Calculated properties

Butyl(dimethylamino)dimethylsilane adsorbed on a-SiO₂ slab with 4.1 surface OH per nm² (1.45 nm² cell) was studied in transition-state theory on rev-vdW-DF2//r2SCAN+rVV10 (remark: not checked against measurements; one patch of a glass that a learned potential made; the slab has a lower form), where its Arrhenius activation energy of molecular desorption (250 °C) equals 1.10 eV, its log10 of the rate constant of molecular desorption in s⁻¹ (150 °C) equals 6.5, its log10 of the rate constant of molecular desorption in s⁻¹ (250 °C) equals 9.0, its log10 of the rate constant of molecular desorption in s⁻¹ (350 °C) equals 10.7 and its log10 of the rate constant of molecular desorption in s⁻¹ (450 °C) equals 11.9.